DFT results

DFT (r2SCAN) predicts that Y3Zn2Ga7 in No. 65 has a ρ × λ (worst axis) of 26.5 ×10⁻¹⁶ Ω m².